Simulation summary

Q: What does DFT-PBEsol give for chalcopyrite silver gallium telluride?
A: The lowest optical phonon at the zone centre (negative if imaginary) is 31.15 cm⁻¹.

Q: What does PET-OMat-S (machine-learned potential) give for CdMg3Te4 [Cm]?
A: The lowest optical phonon at the zone centre (negative if imaginary) is 34.45 cm⁻¹.

Q: What does PET-OMat-S (machine-learned potential) give for TaNb4P5 [C2/m]?
A: The lowest optical phonon at the zone centre (negative if imaginary) is -65.30 cm⁻¹.

Task: estimate the DFT-PBE result for L12 ScGa3 [Pm-3m] (on the lattice of ScAl3).
Answer: lowest optical phonon at the zone centre (negative if imaginary) 127.2 cm⁻¹

Task: estimate the DFT-PBEsol result for lanthanum yttrium oxide [P3m1] (at 5 GPa).
Answer: lowest optical phonon at the zone centre (negative if imaginary) 127.2 cm⁻¹ and mean electronic relative permittivity 4.762

Task: estimate the DFT-PBEsol result for zincblende zinc sulfide (-1% biaxial strain in the (001) plane).
Answer: lowest optical phonon at the zone centre (negative if imaginary) 284.5 cm⁻¹

Task: estimate the PBE+D3(BJ) result for 3R-molybdenum disulfide.
Answer: lowest optical phonon at the zone centre (negative if imaginary) 286.1 cm⁻¹

Q: What does EAM (force field) give for PtNi2 [I4/mmm]?
A: The lowest optical phonon at the zone centre (negative if imaginary) is 125.5 cm⁻¹.

Task: estimate the MACE-MPA-0 (machine-learned potential) result for chromium tantalate [Cmmm] (-3% biaxial strain in the (001) plane, other dimensions held).
Answer: lowest optical phonon at the zone centre (negative if imaginary) 60.75 cm⁻¹

Task: estimate the EAM (force field) result for Au2NiAg [F-43m].
Answer: lowest optical phonon at the zone centre (negative if imaginary) 103.7 cm⁻¹

Q: What does PET-MAD-S 1.6 (machine-learned potential) give for Ti4NbN5 [R-3m]?
A: The lowest optical phonon at the zone centre (negative if imaginary) is 117.6 cm⁻¹.

Q: What does rVV10 give for ReSTe [R3m]?
A: The lowest optical phonon at the zone centre (negative if imaginary) is 105.2 cm⁻¹.